HSE06 gives In$_{7}$N$_{3}$Sb$_{4}$ (space group R3, No. 146) (at 6 GPa) (remark: doubtful) a computed band gap of 0.21 eV.
DD-r²SCANH gives Cd3TeS2 (space group C2) a computed band gap of 1.52 eV.
HSE06 predicts that AlCsS$_{2}$ (space group C2/c, No. 15) has a computed band gap of 4.53 eV.
HSE06 gives SrSc2Se4 (space group Fd-3m) a computed band gap of 2.68 eV.
mBEEF gives SnPb$_{2}$MgS$_{4}$ (space group C2/m, No. 12) (lattice parameters set to MgPb$_{2}$SnSe$_{4}$ values) a computed band gap of 1.16 eV.
LDA predicts that AlPtF$_{6}$ (space group C2/m, No. 12) has a computed band gap of 0.00 eV.
HSE06 predicts that Al$_{2}$P (space group C2/m, No. 12) has a computed band gap of 0.00 eV.
r2SCAN gives Sn$_{2}$Si$_{5}$Ge (space group Pm, No. 6) a computed band gap of 0.27 eV.
LDA (VWN) predicts that GaIn2As2Sb (space group I-4m2) has a computed band gap of 0.00 eV.
AM05 gives Cd$_{3}$MnO$_{4}$ (space group Pmmm, No. 47) (lattice parameters set to MgCd$_{3}$O$_{4}$ values) a computed band gap of 0.00 eV.
rVV10 predicts that Sb$_{2}$SnSe$_{5}$ (space group P1, No. 1) (under biaxial strain of -1.6% in the (001) plane) has a computed band gap of 0.84 eV.
HSE06 gives Ba2AuP (space group Fm-3m) (-1.5% biaxial strain in the (111) plane) a computed band gap of 0.93 eV.